La4MgN4Zn [No. 65] | r2SCAN | E_form: -1.13 eV/atom
CaHfN2 [No. 141] | LDA (remark: doubtful: it includes the strain energy of another functional's geometry) | E_form: -1.82 eV/atom
Al3GaInN5 [Imm2] | r²SCAN+SOC (remark: doubtful: it includes the strain energy of another functional's geometry) | E_form: -0.75 eV/atom
Ru3Al2Si [Cmmm] | r2SCAN | E_form: -0.77 eV/atom
Cs2V2Br5Cl [Amm2] | HSE06 (remark: not the ground state) | E_form: -1.84 eV/atom
Hg3S2Se2Te2Zn3 [No. 8] | PET-OMat-S (machine-learned potential) | E_form: -0.37 eV/atom
C2In2LaN [No. 164] | HSE06 | E_form: 0.85 eV/atom
Mg2NbN3 [C2/m] | PBEsol | E_form: -1.12 eV/atom
AgAlTe2 [No. 166] | RPA@r²SCAN | E_form: -0.30 eV/atom
BaCu2P2 [I4/mmm] | r2SCAN | E_form: -0.64 eV/atom
InBr2I [P63/mmc] | TPSS (remark: doubtful: it includes the strain energy of another functional's geometry) | E_form: -0.44 eV/atom
LaN2Ti [No. 123] | LDA | E_form: -1.63 eV/atom
O12SbY6 [No. 148] | HSE06 | E_form: -3.20 eV/atom
Pb6S5Se [No. 164] | r2SCAN | E_form: -0.69 eV/atom
InLiP [No. 164] | r2SCAN | E_form: -0.57 eV/atom
AlRu3Ta4 [No. 123] | AM05 | E_form: -0.22 eV/atom